Simulation summary

Q: What does r2SCAN with half a core hole give for an O atom (neighbours Ga at 1.83 Å (which has 4 O), Ga at 1.87 Å (4 O), Ga at 1.89 Å (5 O)) in amorphous Ga-Zn oxide (Ga:Zn = 5:1) (defect-free, quenched sample 8, 1 eV broadening, energy scale calibrated to ZnO's measured peak) (remark: not checked against measurements; a learned potential made the glass)?
A: The peak cross-section of the O K-edge absorption (1st of 2 peaks) is 1.48 Mb and the peak cross-section of the O K-edge absorption (2nd of 2 peaks) is 0.44 Mb.

Q: What does HSE06 ΔSCF on r2SCAN+rVV10 geometries give for an Al atom (in C4H10Al; bonded to 2 C, and to Ge of the surface) of reacted AlEt3 (split into C4H10Al (on Ge) and C2H5 (on Ge)) on bare Ge(100) in the p(2×2) buckled-dimer reconstruction (areal coverage of 0.78 per square nanometer) (remark: its lab check passed, but had no case like this; its calibration, in a metal, may not carry over; other products may be lower)?
A: The core-level Al 2p3/2 binding energy (from the vacuum level of the adsorbate-free surface, calibrated to one measured line) is 77.79 eV.

Q: What does HSE06 ΔSCF on r2SCAN+rVV10 geometries give for a Cl atom (in Cl3Nb; bonded to Nb; accepting an H bond from O; Cl-Nb 2.37 Å) of the adsorbed product of the step O-H* + O-NbCl4* → (O)2NbCl3* + HCl (earlier: NbCl5 binds at O-H and loses Cl as HCl) on amorphous SiO2 with 4.1 OH groups/nm² (areal coverage of 0.69 per square nanometer) (remark: not checked against measurements; one small patch, and a learned potential made the glass; the surface is metastable, as it has a lower form; the product may have lower forms)?
A: The core-level Cl 2p3/2 binding-energy shift (relative to Cl bonded to Nb in gaseous NbCl5, a mean over 5 such atoms) is -1.09 eV.

Task: estimate the PBEsol + harmonic transition-state theory on rescaled r2SCAN geometries and vibrations result for P_i migration in nickel monosilicide (NiSi) (Pnma, #62) (parallel to [010], the direction of highest diffusivity, at equilibrium P replaces one Si and pushes it off its site) (remark: not checked against measurements; the lowest interstitial has a host atom off its site, which may take a high barrier to reach; in the undisturbed crystal it would dissolve less, bind to vacancies much more strongly and perhaps move faster; one saddle of the network is mostly a move of host atoms, with an assumed prefactor; most of the impurity would be trapped at vacancies, so a measured diffusivity would be lower; reaching this path from the most stable site may cost more).
Answer: log10 of the diffusivity in m²/s (100 °C) -26.3, log10 of the diffusivity in m²/s (400 °C) -17.9, log10 of the diffusivity in m²/s (800 °C) -14.0, activation energy of diffusion (Arrhenius slope at 400 °C) 1.40 eV and log10 of the diffusion prefactor D0 in m²/s (400 °C) -7.4

Task: estimate the ωB97M-V//ωB97X-D3(BJ) result for the gas-phase dissociative ionization e⁻ + Pt(CO)2(NCMe) → Pt(CO)2 + MeCN⁺ + 2 e⁻ (NCMe: acetonitrile) (remark: not checked against measurements).
Answer: thermochemical threshold energy at 0 K 12.29 eV

Task: estimate the RPBE result for substitutional Si at the Σ5(210)[001] symmetric tilt grain boundary in fcc Cu (0 K tensile test normal to the GB at fixed cross section, one Si solute per 0.14 nm² of GB, bicrystal model with 30 sites, 3.6 Å smallest width and 12 Å GB spacing, elongation relative to the clean bicrystal, tension positive) (remark: a rearranged structure's, as it has already given way in part).
Answer: normal stress (at 9% strain) 11.1 GPa, normal stress (at 12% strain) 12.8 GPa, normal stress (at 13.5% strain) 13.4 GPa, normal stress (at 14.25% strain) 13.6 GPa and normal stress (at 18% strain) 10.0 GPa

Task: estimate the all-electron r2SCAN ΔSCF on r2SCAN+rVV10 geometries result for an As atom (bonded to 3 C) of gaseous trimethylarsine (AsMe3) (gas phase, single molecule) (remark: its lab check passed, but lacked some of these elements).
Answer: core-level As 3d5/2 binding-energy shift (relative to As bonded to 3 H in gaseous AsH3) -1.22 eV

Q: What does harmonic transition-state theory on optB88-vdW//rev-vdW-DF2 give for Ir(CH2CHCH2)3(ads) → Ir(CH2CHCH2)2(CH2CCH2)(ads) + H(ads) on Ir(111) at a CH3C precoverage of 5.0 nm⁻² (1.61 nm² of surface per periodic cell) (remark: the same calculation in rev-vdW-DF2 missed its lab check on clean surfaces' barriers; the barrier may be too low, as DFT didn't follow the whole path)?
A: The log10 of the forward rate constant in s⁻¹ (200 °C) is 10.0, the log10 of the forward rate constant in s⁻¹ (300 °C) is 10.5, the log10 of the forward rate constant in s⁻¹ (400 °C) is 11.0 and the log10 of the backward rate constant in s⁻¹ (300 °C, per site at unit coverages) is -3.0.

Q: What does BEEF-vdW on rescaled rev-vdW-DF2 geometries give for H outdiffusion at Ru(10-15) (stepped surface) (hydrogen at 1.0 atoms per nm², moving from its lowest energy minimum at depths of 2.15 to 4.3 Å to its lowest at depths up to 2.15 Å) (remark: not checked against measurements; not the effective barrier, as the route passes a lower minimum that would trap the atom)?
A: The energy of the saddle point relative to the starting site (without zero-point energy) is 0.53 eV.

Task: estimate the DD-PBE0 on HSE06 geometries result for the S–Hf complex (S_N–Hf_Al) in aluminium nitride (AlN) (charge 0, spin 1, about C3v symmetry, nucleus: Al with 3 N at 1.85 to 1.87 Å and 1 S at 2.19 Å, 3.76 Å from the atom with the most spin, mean of 3 alike).
Answer: quadrupole coupling eQVzz/h of ²⁷Al 9.15 MHz and net spin on the atom (in its Voronoi cell) 0.033 electrons

Q: What does DD-RSH-CAM give for a Mo-on-Al substitution (Mo_Al) in Al3InP4 (P-43m, #215) (ordered alloy)?
A: The highest stable charge is 1 e and the lowest stable charge is -1 e.

Task: estimate the DD-r2SCAN result for Zr on Ga's site in zinc-blende GaP (F-43m) (net spin 0 μB at charge +1 and 1 μB at charge 0) (remark: such values missed their lab check).
Answer: emission width at 0 K (electron capture at charge +1) 0.13 eV and emission width at 0 K (hole capture at charge 0) 0.13 eV